## C2H3AuClN in P21/m, at 1.5 GPa
G0W0+BSE results
binding energy of the lowest direct exciton: 0.924 eV
energy of the lowest bright exciton: 4.453 eV
refractive index at 589 nm with excitons: 1.984

## Co2N in Pbcn
MGGAC results
density of states within about 0.4 eV of the Fermi level: 0.925 states/eV per atom

## La2Ni2In in P4/mbm, +2.4% biaxial strain in the (100) plane
MACE-MPA-0 (machine-learned potential) results
volume: 23.2 Å³ per atom

## URuB4 in #65, +1% [001] uniaxial strain
MS-B86bl results
volume: 10.0 Å³ per atom

## GdLaO3 in #194
r2SCAN results
hole mass (harmonic mean over directions): 1.825 m_e
largest spin moment on one atom: 6.748 μB

## PtRhNiAl3 in P4mm, +1.2% uniaxial strain along [110]
v2-sregTM results
density of states within about 0.2 eV of the Fermi level: 0.393 states/eV per atom

## AuPTe in Cm, -2.4% uniaxial strain along [010]
WC results
remark: doubtful: the k-mesh, or the interpolation on it, may be too coarse
density of states within about 0.2 eV of the Fermi level: 0.317 states/eV per atom

## TiTaNbCo in F-43m
PBEsol results
formation energy: -0.09 eV per atom

## Pt6Mn5Cu in C2/m
PBEsol results
remark: not the ground state
density: 14.67 g/cm³
mean distance to the nearest neighbour: 2.634 Å
lattice constant a: 9.131 Å
lattice constant b: 5.535 Å
lattice constant c: 8.093 Å
β of the conventional cell: 123.4 °

## Sr3MnFeO7 in #63
HSE06 results
remark: not the ground state; doubtful: it includes the strain energy of another functional's geometry
formation energy: -2.29 eV per atom

## Pb3CdSe2Te2 in #166, -1.5% biaxial strain parallel to (11-20)
r2SCAN results
hole mass (harmonic mean over directions): 0.338 m_e
energy relative to the unstrained cell: 2.983 meV/atom
mean in-plane stress, positive in tension: -1.046 GPa

## boron subarsenide (B6As), applied [0001]–[11-20] shear of +2.25%
PET-MAD-S 1.6 (machine-learned potential) results
energy relative to the unstrained cell: 2.197 meV/atom
shear stress: 3.392 GPa